Formula & Case & Functional & Remark & Mean cation Bader charge in cation plane 7 [e] & Mean cation Bader charge in cation plane 8 [e] \\
\hline
short-circuited CoAl(001)/Zn$_{0.67}$Mg$_{0.33}$O(0001)/CoAl(001) capacitor with a wurtzite film and Al-terminated electrodes & 8 cation planes thick, ordered alloy with zigzag chains of the rarer cation, CsCl-type CoAl strained to fit the film, single domain, planes counted from the interface that the polarization points away from & r2SCAN+rVV10 & not checked against measurements; an interface reacted & 1.24 & 0.92 \\